Within HSE06-D3(BJ)//r2SCAN+rVV10, the reaction [C3H7O]* + Mo(CO)6 → [C3H7O]Mo(CO)5* + CO at a full inhibitor layer of isopropanol (bound by iPrOH + OH* → C3H7O* + H2O; 3.6 per nm²), less one molecule per cell, on a-Al2O3 (7.2 OH/nm²) (slab cell with a surface area of 1.11 nm²) (remark: not checked against measurements; one patch of a glass that a learned potential made; the slab has a lower form) is found to have a transition-state energy referenced to the reactants at infinite separation of 0.71 eV, a barrier height measured from the adsorbed state of 1.40 eV, an energy change of reaction from isolated reactants to adsorbed products of 0.32 eV and an energy of the separated products relative to the separated reactants of 0.34 eV.
Within optB88-vdW//r2SCAN+rVV10, the reaction Ru(tmm)(CO)3 → C7H5O3Ru* + H* (by C-H scission; Ru(tmm)(CO)3 = tricarbonyl(trimethylenemethane)ruthenium) at a full inhibitor layer of pyridine (bound by pyridine → C5H4N* + ½ H2; 4.7 per nm²) on bare W(110) (1.48 nm² cell) (remark: not checked against measurements; the inhibitors move aside, over an unknown barrier; the top may be a constrained point on the way into the layer) is found to have a transition-state energy referenced to the reactants at infinite separation of 2.30 eV and a shift of the transition-state energy by the inhibitor, inhibited less uninhibited surface, each at its best site of 6.89 eV.
Within optB88-vdW//r2SCAN+rVV10, the reaction O-H* + WF6 → O-WF5* + HF at a full inhibitor layer of bis(dimethylamino)dimethylsilane (bound by SiMe2(NMe2)2 + H* → SiC4H12N* + C2H7N; 2.1 per nm²), less one molecule per cell, on a-SiO2 (4.1 OH/nm²) (slab cell with a surface area of 1.45 nm²) (remark: not checked against measurements; one patch of a glass that a learned potential made; the reference layer relaxed to a lower form; the slab has a lower form) is found to have a transition-state energy referenced to the reactants at infinite separation of 0.58 eV, a barrier height measured from the adsorbed state of 1.17 eV, a shift of the transition-state energy by the inhibitor, inhibited less uninhibited surface, each at its best site of 0.48 eV, an energy change of reaction from isolated reactants to adsorbed products of 0.28 eV and an energy of the separated products relative to the separated reactants of 0.33 eV.
The reaction Ru(EtCp)2 → Ru(EtCp)* + EtCp* (Ru(EtCp)2 = bis(ethylcyclopentadienyl)ruthenium) at a full inhibitor layer of 3-hexyne (bound by hexyne → C6H9* + ½ H2; 3.3 per nm²), less one molecule per cell, on Mo (110), bare (slab cell with a surface area of 1.54 nm²) was studied in rev-vdW-DF2//r2SCAN+rVV10 (remark: not checked against measurements; from a constrained structure, not a true saddle; the inhibitors move aside, over an unknown barrier), where its transition-state energy referenced to the reactants at infinite separation equals 1.26 eV, its barrier height measured from the adsorbed state equals 1.87 eV and its shift of the transition-state energy by the inhibitor, inhibited less uninhibited surface, each at its best site equals 3.42 eV.
The reaction Hf(NO3)4 → Hf(NO3)3* + NO3* on hydroxylated m-ZrO2(-111) with 4.5 bridging OH/nm² (slab cell with a surface area of 1.33 nm²) was studied in r2SCAN+rVV10 (remark: this method missed its lab check on barriers; a higher saddle may lie on the way), where its transition-state energy referenced to the reactants at infinite separation equals -2.87 eV.
The reaction Ru(tmm)(CO)3 → Ru(tmm)(CO)2* + CO (Ru(tmm)(CO)3 = tricarbonyl(trimethylenemethane)ruthenium) at a full inhibitor layer of bis(dimethylamino)dimethylsilane (bound by SiMe2(NMe2)2 + H* → SiC4H12N* + C2H7N; 3.1 per nm²) on a-Ta2O5 (4.7 OH/nm²) (slab cell with a surface area of 1.27 nm²) was studied in rev-vdW-DF2//r2SCAN+rVV10 (remark: not checked against measurements; from a constrained structure, not a true saddle; one patch of a glass that a learned potential made; the slab has a lower form), where its transition-state energy referenced to the reactants at infinite separation equals 4.21 eV, its barrier height measured from the adsorbed state equals 4.58 eV and its shift of the transition-state energy by the inhibitor, inhibited less uninhibited surface, each at its best site equals 3.33 eV.
The reaction [C5H7O2]* + Ru(dmpd)2 → dmpd* + [C5H7O2]Ru(dmpd) (Ru(dmpd)2 = bis(2,4-dimethylpentadienyl)ruthenium) at a full inhibitor layer of acetylacetone (enol) (bound by Hacac + NH2* → C5H7O2* + NH3; 3.4 per nm²), less one molecule per cell, on amorphous Si3N4 with 4.3×10¹⁴ cm⁻² NH2 and 4.3×10¹⁴ cm⁻² NH (slab cell with a surface area of 1.16 nm²) was studied in HSE06-D3(BJ)//r2SCAN+rVV10 (remark: not checked against measurements; from a constrained structure, not a true saddle; its edge-sharing tetrahedra may be unusually reactive; one patch of a glass that a learned potential made; the slab has a lower form), where its transition-state energy referenced to the reactants at infinite separation equals 6.70 eV and its barrier height measured from the adsorbed state equals 7.51 eV.
The reaction [CH3O3S]* + Hf(NMe2)4 → NMe2* + [CH3O3S]Hf(NMe2)3* (Hf(NMe2)4 = tetrakis(dimethylamido)hafnium) at a full inhibitor layer of methanesulfonic acid (bound by MeSO3H + OH* → CH3SO3* + H2O; 4.2 per nm²) on amorphous HfO2 with 6.7 OH per nm² (1.19 nm² cell) was studied in rev-vdW-DF2//r2SCAN+rVV10 (remark: not checked against measurements; from a constrained structure, not a true saddle; one patch of a glass that a learned potential made; the constraint may raise the top), where its transition-state energy referenced to the reactants at infinite separation equals 1.29 eV and its barrier height measured from the adsorbed state equals 2.04 eV.